Computed values

InGaZnO4 [P2/m], Si on Ga's site next to a vacancy of In, with its cations ordered, on the In site with 6 O neighbours at a mean 2.19 Å, net spin 2 μB at charge +2 and 1 μB at charge +1 / r²SCAN (remark: the same atoms are lower as another defect; such values missed their lab check) / Franck–Condon energy E<sub>FC</sub> in final charge state +1, from the ground-state geometry of initial charge state +2: 1.56 eV
wurtzite AlN [P63mc], Ti on Al's site next to interstitial H, charge -2, spin 1, about Cs symmetry, nucleus: Ti with 1 H at 1.76 Å and 4 N at 2.11 to 2.19 Å, part of the defect and with the most spin / r²SCAN on HSE06 geometries (remark: not checked against measurements) / ⁴⁷Ti quadrupolar coupling constant: -35.5 MHz
α-quartz SiO2 [P3221], S on O's site next to interstitial O, in its lowest form at each charge / HSE (remark: not checked against measurements) / trap level E<sub>t</sub> − E<sub>v</sub> (-2/0): 5.18 eV / pressure coefficient of ε(0/-2) − E<sub>V</sub>: 60 meV/GPa / pressure coefficient of E<sub>C</sub> − ε(0/-2): 45 meV/GPa
an O vacancy with added H near the interface of Al2O3 on Ga-terminated GaAs(001), 0.1 Å into the amorphous Al2O3 from interface 1, the upper cation-terminated (001) face of GaAs against Al2O3 / TASK (remark: one site in one model; includes a wider rearrangement of the stack; its depth differs with its charge; the same calculation in HSE06 missed its lab check) / +3/+1 trap level above the GaAs valence band edge: 0.50 eV
sphalerite-type CdTe, Te<sub>i</sub>, overall spin moment 0 μB when the defect charge is +2, 1 μB when it is +1 / HISS (remark: the same atoms are lower as another defect; one vibration describes it poorly; such barriers missed their lab check, and real ones can be far lower) / height of the crossing point above the initial-state minimum in the configuration coordinate diagram, hole capture at q = +1: 0.47 eV
bare Mo(110) slab, surface Mo atom (bonded to 10 Mo, and to N of the adsorbate; 0.2 Å above the adsorbate-free surface's top heavy atom) beside intact adsorbed HfCp(NMe2)3, adsorbate coverage of 0.89 per nm² / r²SCAN on r²SCAN+rVV10 geometries (remark: partly dissociated, with a bond stretched by over 18%) / Mo Bader charge (ground state): 0.21 e / q<sub>Bader</sub>(Mo) with the core hole (hole charge included): -0.25 e
aqueous Si–N hydrolysis (cluster: Si(OH)<sub>3</sub>-N(CH<sub>3</sub>)SiH<sub>3</sub>, model for: SiCN, reagent: H2O, assisting species: H<sub>3</sub>PO<sub>4</sub>), 1 M etchant, 3 more waters treated explicitly, associative channel / ωB97M-V/C-PCM//B3LYP-D4 (remark: this method missed its lab check; in ωB97M-V/SMD it lies below a neighboring minimum, so is no barrier from that side) / Gibbs free energy of the second transition state (H transfer) relative to the separated reactants at 25 °C: 11.6 kJ mol⁻¹ / relative Gibbs energy of TS3 (Si-N scission, 25 °C, separated reactants = 0): 14.6 kJ mol⁻¹
thermal ALD of Rh on Rh(111) from RhH(PF3)4, then (CH3)3CNH2, doses: 10 Pa for 2 s then 100 Pa for 10 s, with 5 s purges / a mean-field microkinetic model on optB88-vdW//rev-vdW-DF2 (worse than guessing on published processes) (remark: this model missed its lab check; no growth of Rh, with solid C favoured; that may be false, as this functional puts deposition too far uphill; the precursor alone deposits more if its residues can form a compound) / net number of Rh atoms deposited per unit area per cycle at 200 °C: 0.00 atoms/nm²
amorphous GeSe2, reaction Ge-Se + H2S → Ge-SH + H-Se of one molecule with one Ge-Se bond, at one 2.38 Å bond picked for a low product, with the attacked Ge bonded to 4 Se, and the leaving Se to 2 Ge at an angle of 81° to the bond, with the molecule beside it, before it reacts / r²SCAN+rVV10 (remark: a learned potential made the glass) / distance between the attacked Ge and the leaving Se: 2.38 Å / Ge(attacked)–S(molecule) distance: 3.79 Å / S–H distance (S from the molecule, H the transferred atom): 1.35 Å / interatomic distance between the departing Se and the migrating H: 3.02 Å
the reaction SiH4* → SiH3* + H* on Si-terminated NiSi2(111) precovered with 15.6 Ni per nm², 1.15 nm² cell / optB88-vdW//rev-vdW-DF2 (remark: the same calculation in rev-vdW-DF2 missed its lab check on clean surfaces' barriers) / activation energy from the adsorbed reactant: 0.03 eV / E<sub>a</sub> of the reverse step, with the products adsorbed apart as the reference: 0.16 eV / E<sub>a</sub>,app (from the gas-phase reactant): -1.24 eV
β-Si<sub>3</sub>N<sub>4</sub>, O<sub>N</sub>-V<sub>N</sub> pair, first N site 3-coordinate by Si, mean 1.73 Å, second N site 3-coordinate by Si, mean 1.74 Å, spin-only moments 1 μB (charge +1) and 0 μB (charge 0) / HSE (remark: one charge is never the lowest (negative U)) / trap level E<sub>t</sub> − E<sub>v</sub> (0/+1): 1.70 eV / trap depth E<sub>c</sub> − E<sub>t</sub> (0/+1): 4.07 eV
wurtzite Al<sub>0.67</sub>Sc<sub>0.33</sub>N(0001) film sandwiched between two Mo(110) electrodes under short-circuit boundary conditions, 8 cation planes thick, ordered alloy with zigzag chains of the rarer cation, bcc Mo strained to fit the film, abrupt single-domain model, with 1/3 N removed and 1/3 O added for each outermost cation at its top interface, polarized toward the top interface, at the interface that the polarization points toward / r²SCAN+rVV10 (remark: not checked against measurements) / Al(film)–Mo(electrode) contacts per unit interface area: 16.9 per nm² / shortest distance from a film aluminum atom to an electrode molybdenum atom: 2.66 Å / average Al(film)–Mo(electrode) bond length: 2.90 Å / Sc(film)–Mo(electrode) contacts per unit interface area: 15.7 per nm² / shortest distance from a film scandium atom to an electrode molybdenum atom: 2.74 Å / average Sc(film)–Mo(electrode) bond length: 3.40 Å
a-In-Ga-O (cation ratio In:Ga = 2:1), O atom (neighbours Ga at 1.98 Å (which has 5 O), In at 2.08 Å (5 O), In at 2.16 Å (6 O)), pristine, quenched model 4, 1 eV broadening, energies calibrated against the measured ZnO peak / r²SCAN with a full core hole (remark: such values missed their lab check; a learned potential made the glass) / O K-edge onset energy (σ = 0.25 Mb): 531.69 eV / E<sub>centroid</sub> (O K-edge XAS, 528–548 eV): 538.39 eV / O K-edge NEXAFS peak position (1st of 2): 534.1 eV / O K-edge photoabsorption peak location (no. 2 of 2): 539.2 eV
4H-SiC, Ru<sub>i</sub>, 4H polytype, charge +1, spin 1/2, about Cs symmetry, nucleus: C with 4 Si at 1.86 to 1.98 Å and 1 Ru at 2.35 Å, 2.35 Å from the atom with the most spin / DD-PBE0 on HSE06 geometries / net unpaired spin inside the atomic Voronoi polyhedron: 0.065 electrons
InP [F-43m, cubic], substitutional Si on the In site at the In core of a Lomer dislocation, Burgers vector 1/2⟨110⟩, line along ⟨110⟩, glide plane (001), core structure: 5/7 ring, one defect per 16.7 Å of line / HSE06 on r²SCAN geometries (remark: the same calculation in r2SCAN missed its lab check in Si; includes the potential of a charged line, which depends on the cell; the crystal between the cell's cores is strongly sheared) / E<sub>b</sub> to the dislocation (E<sub>b</sub> > 0 attractive), E<sub>F</sub> − E<sub>VBM</sub> = 0.59 eV: 1.50 eV / E<sub>b</sub> to the dislocation (E<sub>b</sub> > 0 attractive), E<sub>F</sub> − E<sub>VBM</sub> = 0.91 eV: 1.50 eV
hydroxylated m-HfO<sub>2</sub>(-111) slab with 2.3 singly coordinated and 2.3 bridge-bonded OH groups per nm² of surface, C atom (in C8H19N2OW; bonded to 3 H and C; one of 6 alike) of the adsorbed product of the step O-W(NtBu)2(NMe2)* + H2O → O-W(NtBu)2(OH)* + HNMe2 (earlier: W(NtBu)2(NMe2)2 binds at O-H and loses NMe2 as HNMe2), adsorbate coverage of 0.76 per nm² / r²SCAN on r²SCAN+rVV10 geometries (remark: the product may have lower forms) / C Bader charge (ground state): -0.02 e / q<sub>Bader</sub>(C) with the core hole (hole charge included): -1.11 e / adsorbate Bader electron gain in the core-hole state (overstates charge transfer): 0.17 / range of initial-state C 1s core-level shifts among like atoms (max − min): 0.58 eV